formula, symmetry, case, functional, volume per atom [Å^3/atom]
YHS2, Pmn2_1, -, r2SCAN+D3(BJ), 21.4
Cu3Zr2TiN6, C2/m, -, r2SCAN, 11.0
TiTa4Mo, C2/m, uniaxial strain ∥ [100]: -0.75%, r2SCAN, 17.4
Pt2SSe, P-4m2, -, PBEsol, 19.7